According to r²SCAN+rVV10, Cu8Cd3RhSn4Te8Se8 (Imm2) has a density of 6.06 g/cm3, an energy above the convex hull of competing phases of 85 meV/atom, a cohesive energy Ec of 3.35 eV/atom and a total density of states (TDOS) at EF of 0.11 per eV per atom.

According to r2SCAN, Pr24Mg7Hf (P4/mmm) has a density of 5.95 g/cm3, an energy above the convex hull of competing phases of 56 meV/atom and a total density of states (TDOS) at EF of 1.16 per eV per atom.